Calculated properties

GAM run on As1 Au2 Rb1 S4 (space group I222, No. 23) finished: atomic volume = 29.4 Å³/atom
DFT (r2SCAN) run on S4 Sc3 (space group Cmmm, No. 65), Hf substitutional on Sc (Hf(Sc)) (site 2 of 2), 1 in 12 finished: density of electronic states g(E) within roughly 0.4 eV on either side of the Fermi level = 0.311 states/eV per atom
DFT (r2SCAN) run on Sn7 Ti10(10-11) surface (space group P-31m, No. 162), 8.7 Å film finished: WF = 3.82 eV
DFT (r2SCAN) run on C2 Ta2 Ti1(110) surface (space group C2/c, No. 15), 4.4 Å film finished: density of electronic states g(E) within roughly 0.2 eV on either side of the Fermi level = 0.408 states/eV per atom
hybrid DFT (HSE06) run on Mg1 Ru6 V5, (001) surface slab, about 13 Å thick ({110} on the underlying cubic axes), with Os for the outermost Ru finished: calculated E_gap = 0.00 eV
HSEsol+SOC run on Al4 Co1 Pt2(0001) surface (space group R-3m, No. 166), 13.5 Å film finished: calculated E_gap = 0.00 eV
r2SCAN+rVV10 run on Se1 Te1 W1 (space group Pmmn, No. 59) finished: atomic volume = 23.4 Å³/atom
PET-OMat-S+D3(BJ) (machine-learned potential) run on Ag2 I6 Te1 (space group R-3, No. 148) finished: formation energy = -0.45 eV atom⁻¹